r²SCAN gives Y3GaO (Pnma) a bulk elastic modulus of 80 GPa. r2SCAN, from the optical spectrum gives Ta3Ir4Al (P4/mmm, #123) a Drude plasma energy ħω_p of 6.63 eV.